{"compound": "single V atom on free-standing graphene with an O-doped divacancy (4 rim C atoms replaced by O)", "system": "at its adsorption site", "method": "r2SCAN+rVV10", "V Bader charge [e]": 1.11, "shortest V-O distance [angstrom]": 1.99}